Simulation summary

Q: What does LAK on r²SCAN geometries give for an O atom (bonded to 2 In and 1 Ga; 3.17 Å from the defect) at interstitial H (charge -1; as a hydroxyl; nearest metals Ga at 2.3 Å, Ga at 2.5 Å, In at 2.5 Å, In at 3.2 Å and In at 3.2 Å) in non-crystalline In-Ga oxide of metal composition In:Ga = 1:1 (remark: such values missed their lab check; a learned potential made the glass; metals trap two of the electrons, and in HSE06 such forms are almost never as stable as charge +1; includes a lasting rearrangement of the glass)?
A: The oxygen-17 quadrupolar coupling C_Q is 5.09 MHz.

Q: What does HSE06 on r²SCAN geometries give for an O atom (bonded to 2 In and 1 Zn; 3.70 Å from the defect) at interstitial H (charge -1; as H on metal; nearest metals Zn at 1.7 Å, In at 2.0 Å, Ga at 3.0 Å, In at 3.3 Å and Zn at 3.4 Å) in amorphous phase of In-Ga-Zn-O with 3:2:1 cation stoichiometry (remark: such values missed their lab check; a learned potential made the glass; usually not the lowest form at this charge; includes a lasting rearrangement of the glass)?
A: The oxygen-17 quadrupolar coupling C_Q is 4.86 MHz.

Q: What does HSE06 on r²SCAN geometries give for an O atom (bonded to 4 Zn; 3.34 Å from the defect) at an O vacancy (charge +2; the missing O was bonded to 3 In and 1 Zn; nearest metals Zn at 2.1 Å, In at 2.4 Å, In at 2.5 Å, In at 3.0 Å and Zn at 3.7 Å) in non-crystalline In-Zn oxide of metal composition In:Zn = 2:1 (remark: such values missed their lab check; a learned potential made the glass; includes a lasting rearrangement of the glass)?
A: The oxygen-17 quadrupolar coupling C_Q is 1.76 MHz.

Q: What does HSE06 on r²SCAN geometries give for an O atom (of a hydroxyl; neighbours Zn at 2.02 Å (which has 4 O), Zn at 2.06 Å (5 O), Zn at 2.06 Å (4 O); H at 0.975 Å; 0.97 Å from the defect) at interstitial H (charge +1; as a hydroxyl; nearest metals Zn at 2.4 Å, Zn at 2.4 Å, Zn at 2.5 Å, Zn at 2.6 Å and Zn at 2.8 Å) in amorphous Ga-Zn oxide (Ga:Zn = 1:5) (remark: such values missed their lab check; a learned potential made the glass; includes a lasting rearrangement of the glass)?
A: The oxygen-17 quadrupolar coupling C_Q is -6.03 MHz and the asymmetry η_Q of the quadrupole coupling tensor is 0.18.

Q: What does HSE06 on r²SCAN geometries give for an O atom (bonded to 2 In and 2 Zn; 2.66 Å from the defect) at interstitial H (charge -1; as H on metal; nearest metals Zn at 1.6 Å, In at 2.6 Å, Zn at 2.7 Å, Ga at 3.1 Å and Zn at 3.1 Å) in amorphous phase of In-Ga-Zn-O with 5:1:6 cation stoichiometry (remark: such values missed their lab check; a learned potential made the glass; usually not the lowest form at this charge; includes a lasting rearrangement of the glass)?
A: The oxygen-17 quadrupolar coupling C_Q is 5.78 MHz.

Task: estimate the HSE06 on r²SCAN geometries result for an O atom (bonded to 2 In, 1 Ga and 1 Zn at 1.91 to 2.17 Å) in amorphous In-Ga-Zn oxide (In:Ga:Zn = 1:1:2) (defect-free, quenched sample 7) (remark: such values missed their lab check; a learned potential made the glass).
Answer: oxygen-17 quadrupolar coupling C_Q -1.11 MHz

Q: What does HSE06 on r²SCAN geometries give for an O atom (bonded to 1 Ga and 3 Zn at 1.93 to 2.04 Å) in non-crystalline Ga-Zn oxide of metal composition Ga:Zn = 1:2 (sample 5, generated by quenching, no defect introduced) (remark: such values missed their lab check; a learned potential made the glass)?
A: The oxygen-17 quadrupolar coupling C_Q is -2.15 MHz.

Task: estimate the DFT (r2SCAN) result for an O atom (bonded to 2 In and 2 Zn; 3.85 Å from the defect) at interstitial H (charge +1; as a hydroxyl; nearest metals Zn at 2.5 Å, In at 2.6 Å, In at 2.6 Å, In at 2.7 Å and In at 3.1 Å) in amorphous In-Zn oxide (In:Zn = 1:1) (remark: such values missed their lab check; a learned potential made the glass; includes a lasting rearrangement of the glass).
Answer: oxygen-17 quadrupolar coupling C_Q 2.24 MHz and asymmetry η_Q of the quadrupole coupling tensor 0.67

Task: estimate the DFT (r2SCAN) result for an O atom (bonded to 1 In and 3 Zn; 2.97 Å from the defect) at an O vacancy holding one H (charge -1; as H on metal; the missing O was bonded to 2 In, 1 Ga and 1 Zn; nearest metals Ga at 1.8 Å, In at 2.1 Å, In at 2.2 Å, Zn at 2.2 Å and In at 3.5 Å) in amorphous In-Ga-Zn oxide (In:Ga:Zn = 5:1:3) (remark: such values missed their lab check; a learned potential made the glass; it may ionize in a larger cell; metals trap two of the electrons, and in HSE06 such forms are almost never as stable as charge +1; the sign means little, as η is near 1).
Answer: oxygen-17 quadrupolar coupling C_Q -2.73 MHz and asymmetry η_Q of the quadrupole coupling tensor 0.96

Q: What does DFT (r2SCAN) give for an O atom (bonded to 3 Ga at 1.82 to 1.96 Å) (the higher in coupling of 2 such) in non-crystalline In-Ga oxide of metal composition In:Ga = 1:5 (sample 5, generated by quenching, no defect introduced) (remark: such values missed their lab check; a learned potential made the glass)?
A: The oxygen-17 quadrupolar coupling C_Q is 5.93 MHz and the asymmetry η_Q of the quadrupole coupling tensor is 0.44.

Q: What does LAK on r²SCAN geometries give for an O atom (bonded to 3 In; 3.20 Å from the defect) at interstitial H (charge -1; as H on metal; nearest metals In at 1.8 Å, In at 2.0 Å, In at 3.0 Å, In at 3.4 Å and Ga at 3.5 Å) in non-crystalline In-Ga oxide of metal composition In:Ga = 2:1 (remark: such values missed their lab check; a learned potential made the glass; usually not the lowest form at this charge; includes a lasting rearrangement of the glass)?
A: The oxygen-17 quadrupolar coupling C_Q is 4.68 MHz.

Task: estimate the LAK on r²SCAN geometries result for an O atom (bonded to 3 Ga; 2.69 Å from the defect) at an O vacancy (charge +2; the missing O was bonded to 3 Ga; nearest metals Ga at 2.1 Å, Ga at 2.1 Å, Ga at 2.6 Å, Ga at 2.8 Å and Zn at 2.9 Å) in non-crystalline Ga-Zn oxide of metal composition Ga:Zn = 2:1 (remark: such values missed their lab check; a learned potential made the glass).
Answer: oxygen-17 quadrupolar coupling C_Q 5.85 MHz